First-principles data

compound, case, functional, remark, result
Ga₂O₃ (amorphous), "Ga atom (bonded to 5 O; 2.65 Å from the defect) at an O vacancy with one H 2.4 Å away (charge -1; as H on metal; the missing O was bonded to 4 Ga; the metals nearest to the vacant site are Ga at 1.2 Å, Ga at 1.5 Å, Ga at 3.2 Å, Ga at 3.4 Å and Ga at 3.4 Å)", DFT-r2SCAN, such values missed their lab check; a learned potential made the glass; metals trap two of the electrons, quadrupole coupling C_Q of ⁷¹Ga 22.9 MHz; field-gradient asymmetry η 0.28
amorphous In-Ga mixed oxide with a molar In-to-Ga ratio of 1:5, "Ga atom (bonded to 4 O; to 5 O without the defect; 2.20 Å from the defect) at an O vacancy holding one H (charge -1; as H on metal; the missing O was bonded to 3 Ga; nearest metals Ga at 2.0 Å, Ga at 2.2 Å, Ga at 2.2 Å, Ga at 3.4 Å and In at 3.5 Å)", LAK on r2SCAN geometries, "such values missed their lab check; a learned potential made the glass; it may ionize in a larger cell; metals trap two of the electrons, and in HSE06 such forms are almost never as stable as charge +1; the sign means little, as η is near 1", quadrupole coupling C_Q of ⁷¹Ga 21.9 MHz
amorphous Ga-Zn mixed oxide with a molar Ga-to-Zn ratio of 2:1, "Ga atom (bonded to 4 O; 3.96 Å from the defect) at interstitial H (charge +1; as a hydroxyl; nearest metals Ga at 2.3 Å, Ga at 2.6 Å, Ga at 2.7 Å, Ga at 3.1 Å and Ga at 3.3 Å)", LAK on r2SCAN geometries, such values missed their lab check; a learned potential made the glass; includes a lasting rearrangement of the glass, quadrupole coupling C_Q of ⁷¹Ga -14.2 MHz
amorphous In-Ga-Zn oxide (In:Ga:Zn = 1:4:1), "Ga atom (bonded to 5 O; 3.58 Å from the defect) at an O vacancy holding one H (charge -1; as H on metal; the missing O was bonded to 1 In, 2 Ga and 1 Zn; nearest metals Zn at 2.1 Å, In at 2.2 Å, Ga at 2.2 Å, Ga at 2.8 Å and Zn at 3.1 Å)", HSE06 on r2SCAN geometries, "such values missed their lab check; a learned potential made the glass; it may ionize in a larger cell; metals trap two of the electrons, and in HSE06 such forms are almost never as stable as charge +1", quadrupole coupling C_Q of ⁷¹Ga -11.7 MHz